DFT results

Task: estimate the ωB97X-D3(BJ) result for a gas-phase oxidative-addition intermediate (reactants Ru(C6H6) + H2, product RuH2(C6H6)) (spin multiplicity 3, containing both old and new bonds).
Answer: overall charge on the first reactant's atoms by Hirshfeld (stockholder) partitioning 0.03 e and summed atomic spin populations Σρ_spin of the reactant 1 fragment 1.90

Task: estimate the ωB97X-V result for the reactant complex of the gas-phase oxidative addition Ru(cymene) + SiH2Cl2 → Ru(SiH2Cl)(cymene)Cl (triplet; cymene: p-cymene).
Answer: overall charge on the first reactant's atoms by Hirshfeld (stockholder) partitioning 0.04 e and summed atomic spin populations Σρ_spin of the reactant 1 fragment 2.00

Task: estimate the ωB97X-D3(BJ) result for an intermediate of the gas-phase oxidative addition MoCp(CO)(NO) + H2 → MoH2Cp(CO)(NO) (singlet state, after bond formation but before bond cleavage).
Answer: overall charge on the first reactant's atoms by Hirshfeld (stockholder) partitioning 0.00 e

Task: estimate the ωB97X-V result for an intermediate of the gas-phase reaction WCl5 + Si(NH2)4 → W(NHSi(NH2)3)Cl4 + HCl (doublet, whose only reacting bonds are the old H-N and the new W-N; second reactant: a molecular model of an amino group; surface modeled: silicon nitride).
Answer: overall charge on the first reactant's atoms by Hirshfeld (stockholder) partitioning -0.41 e and summed atomic spin populations Σρ_spin of the reactant 1 fragment 0.96